DFT results

- the gas-phase dissociative electron attachment e⁻ + CF2=CFCH=CH2 → CF2CFCHCH + H⁻, parent molecule: 1,1,2-trifluoro-1,3-butadiene: ωB97M-V//ωB97X-D3(BJ) (remark: not checked against measurements) thermochemical threshold at 0 K 4.07 eV
- intermediate in the aqueous cleavage of the Si-N bond of Si(OH)3-NH2 (a cluster model of silicon nitride) by acid hydrolysis with H3O⁺, 2 further explicit waters, etchant at 1 mol/L, associative path; at this point: adduct: ωB97M-V/SMD//B3LYP-D4 Si-N Wiberg bond order (bond to the leaving group) 0.45, q_IAO(central Si) 1.88 e, IAO-derived partial atomic charge on the N being displaced -0.77 e
- the gas-phase dissociative ionization e⁻ + SnFI2 → SnI2 + F⁺ + 2 e⁻: B2GP-PLYP-D3(BJ)//ωB97X-D3(BJ) (remark: not checked against measurements) thermochemical threshold at 0 K 20.43 eV
- polar orthorhombic (Pca21) ZrO2 with Ge on 6.25% of the cation sites, stress-free, one quasi-random Zr30Ge2O64 cell: LDA mean strain-clamped static permittivity, electronic plus ionic 25.9, clamped static relative permittivity along a (long axis) 20.7, static relative permittivity εr along the b axis at constant strain 28.1, εc at fixed strain (static, polar axis) 29.1
- OH-terminated amorphous HfO2 (6.7 OH nm⁻²), reaction [C2H3O2]* + Hf(OtBu)4 → OtBu* + [C2H3O2]Hf(OtBu)3* (Hf(OtBu)4 = tetrakis(tert-butoxo)hafnium) at a full inhibitor layer of acetic acid (bound by AcOH + OH* → C2H3O2* + H2O; 6.7 per nm²), 1.19 nm² cell: optB88-vdW//r2SCAN+rVV10 (remark: not checked against measurements; from a constrained structure, not a true saddle; one patch of a glass that a learned potential made; other bonds change too) ETS − E(separated reactants) 0.50 eV
- elementary step Si2Cl6_ad → 2 SiCl3_ad on Si-terminated NiSi2(111): harmonic transition-state theory on RPBE//rev-vdW-DF2 (remark: a lower path, on which other bonds change too, may exist; only an estimate, as no saddle converged) log10 of the reverse rate coefficient in s⁻¹ per surface site at 300 °C, for unit coverages of the reacting species -9.4, reactive sticking coefficient at 300 °C (log10) -21.7
- gaseous SO2Cl, name: chlorodioxosulfur: ωB97X-D3(BJ) harmonic normal-mode frequency no. 1 of 6 counted from the lowest 283 1/cm, harmonic normal-mode frequency no. 2 of 6 counted from the lowest 323 1/cm, harmonic normal-mode frequency no. 3 of 6 counted from the lowest 490 1/cm, harmonic normal-mode frequency no. 4 of 6 counted from the lowest 524 1/cm, harmonic normal-mode frequency no. 5 of 6 counted from the lowest 1163 1/cm, harmonic normal-mode frequency no. 6 of 6 counted from the lowest 1379 1/cm
- pristine molybdenum (110) substrate, O atom (in C10H14CuO4; bonded to C and Cu, and to Mo of the surface) of the adsorbed product of the step Cu(acac)2 → Cu(acac)* + acac*, coverage 0.89 per nm²: RPBE ΔSCF on r2SCAN+rVV10 geometries (remark: not checked against measurements; the product may have lower forms) ΔBE(O 1s) vs. O bonded to 2 H in gas-phase H2O, after adding the work function Φ of the adsorbate-free surface -4.15 eV
- gas-phase reaction SnMe3(NC4H8) → SnMe3 + NC4H8, NC4H8: pyrrolidino: a collision-limit estimate on ωB97M-V//PBE0-D3(BJ) (remark: not checked against measurements) log10(k∞,max/s⁻¹) at 200 °C -9.4, log10(k∞,max/s⁻¹) at 300 °C -4.4, log10(k∞,max/s⁻¹) at 400 °C -0.8
- cubic Si in #227, in compression along [110], other stresses relaxed: r2SCAN min. Si-Si distance at max. stress (neighbors defined at zero strain) 2.28 Å, max. Si-Si interatomic distance at max. stress (zero-strain neighbor list) 2.33 Å
- Ru(0001)-(2×2)-O surface (0.25 ML, hcp sites), reaction Pt(MeCp)Me3 → C9H15Pt* + H* (dissociative adsorption), 1.01 nm² cell: rev-vdW-DF2//r2SCAN+rVV10 (remark: not checked against measurements) adsorption energy prior to reaction, negative for binding -1.00 eV, overall reaction energy, from the separated reactants to the product -0.20 eV, ΔE_rxn from the separated reactants to the product, at the most favourable site found -0.55 eV
- wurtzite AlN, interstitial calcium (Ca_{i}), in the lowest form on its migration path: HSE06 (remark: not checked against measurements) relaxation volume in charge state +2 with the Fermi level at the valence band maximum 19.3 Å^3, V_rel (q = +2, EF = CBM) 33.3 Å^3
- L12 NbRu3: r2SCAN + SOC (remark: not checked against measurements) combined area of the spin-up and spin-down Fermi surfaces 62.2 Å⁻², mean Fermi velocity vF 6.36 ×10⁵ m/s, density of states at the Fermi level 1.01 states/(eV atom)
- M-phase (P21/c) Hf0.5Zr0.5O2 (100) film with 6 layers of metal ions and vacuum on both sides, Hf and Zr in alternate planes, with 2 H2O taken up on each face per 27 Å² cell: r2SCAN+rVV10 (remark: not checked against measurements) E_rel w.r.t. monoclinic P21/c bulk and H2O(g) at 0 K -27.0 meV per cation
- interstitial N at the coincidence interface of C54 TiSi2(001) with two sheets of graphene, one solute atom per 0.59 nm², matched at 1:4 surface cells, rotated by 0.1°, graphene strained by -2.8% and -3.4%, with a the shortest axis and c the longest: rev-vdW-DF2 (remark: the same calculation in r2SCAN missed its lab check; an idealized interface, with no sites tried inside the graphene) Δ(2γ_int) per solute atom in the Rice-Wang model, solute on the TiSi2 fracture surface (negative = embrittling) -0.35 eV
- wurtzite Al0.83Sc0.17N with O on 6.25% of the anion sites and compensating vacancies on 2.08% of the cation sites, stress-free, one quasi-random Al39Sc8N45O3 cell: PBEsol (remark: not checked against measurements) lattice constant a 3.189 Å, c 4.977 Å
- amorphous Al2O3 on monolayer WSe2, Al atom (bonded to 4 O at 1.69 to 1.87 Å; 2.0 Å into the amorphous Al2O3 from the interface) in a stack: PBEsol ΔSCF on HSE06+D3(BJ) geometries (remark: atoms' shifts narrowly missed their lab check; one small model of the interface; the frozen core made Al's shifts 12% off in test molecules) Al 2p core-level shift with respect to the mean binding energy in the a-Al2O3 interior -1.12 eV, Al 2p binding energy shift without final-state screening, measured from the average line inside the amorphous Al2O3 -1.10 eV, electronic relaxation contribution to the Al 2p BE shift from the average over interior aluminum atoms of the amorphous Al2O3 -0.02 eV
- atomic C on the Si-terminated C54-TiSi2(111) surface precovered with 13.2 Si atoms/nm², 1.36 nm² cell: r2SCAN+rVV10//rev-vdW-DF2 (remark: the same calculation in rev-vdW-DF2 missed its lab check on clean surfaces; the search may have missed a lower arrangement of the layer) formation energy referenced to gas-phase CH4 and H2 1.52 eV
- zinc blende ZnO with Mg on 50% of the cation sites, stress-free, one quasi-random Zn24Mg24O48 cell: HSE06 on r2SCAN+rVV10 geometries (remark: not checked against measurements) E_VBM − E_VBM(wurtzite), aligned at the anions -0.02 eV, ΔEc relative to wurtzite (anion-aligned) -0.12 eV
- orthorhombic PtSi in #62, fluorine displaced off-center from the silicon lattice site: RPBE + defect scattering theory (remark: not checked against measurements; the crystal distorts easily, so it may depend on the cell; may depend on the cell's size) average residual resistivity per at.% over crystal directions, dilute limit 43.0 μΩ cm per at.%
- unpassivated, adsorbate-free p(2x2) Ge(100) with asymmetric surface dimers, reaction AsH3 → AsH2* + H*, 1.28 nm² cell: optB88-vdW//r2SCAN+rVV10 (remark: r2SCAN+rVV10 missed its lab check on barriers; a lower path may exist) Ea from the adsorbed state 0.47 eV, ETS − E(separated reactants) -0.18 eV
- amorphous In-Zn mixed oxide with a molar In-to-Zn ratio of 1:1, O atom (bonded to 2 In and 2 Zn; 2.83 Å from the defect) at an O vacancy holding two H (charge +2; as one H on metal and a hydroxyl; the missing O was bonded to 2 In and 1 Zn; nearest metals Zn at 1.9 Å, In at 2.0 Å, In at 2.3 Å, In at 3.2 Å and In at 3.4 Å): LAK on r2SCAN geometries (remark: such values missed their lab check; a learned potential made the glass) ¹⁷O quadrupolar coupling constant C_Q 2.85 MHz
- intermediate in the aqueous cleavage of the Si-C bond of Si(OH)2F-CH3 (a cluster model of a low-k organosilicate) by OH⁻, 3 further explicit waters, etchant at 1 mol/L, associative path; at this point: adduct: ωB97M-V/SMD//B3LYP-D4 Si-C Wiberg bond order (bond to the leaving group) 0.75, q_IAO(central Si) 1.82 e, IAO-derived partial atomic charge on the C being displaced -0.93 e
- (001) face of bare monoclinic WO3, ordered monolayer of the phosphonic acid C18H39O3P (R-PO(OH)2 → RPO3H* + H*, R = octadecyl, H* on a surface anion), 1.84 molecules per nm², 1 per cell: BEEF-vdW on rev-vdW-DF2 geometries (remark: this kind of calculation missed its lab check; such changes were mostly too negative; protons moved, so the layer isn't quite the equation's product) change in work function after coating, taken as the vacuum-level step with band bending neglected -1.12 eV